Simulation summary

crystal & symmetry & theory & result \\
\hline
Li2(OH)Cl & Pnma & r²SCAN & net magnetic moment μ 0.00 Bohr magnetons per atom \\
Y2Mn3Al(0001) surface & R-3m & r²SCAN & work function Φ 3.12 eV \\
Cu3O4 & P2_1/c & r2SCAN+U+rVV10 & mean atomic volume 10.8 Å3/atom \\
YMn3O5 & P3m1 & r²SCAN & K_0 143 GPa \\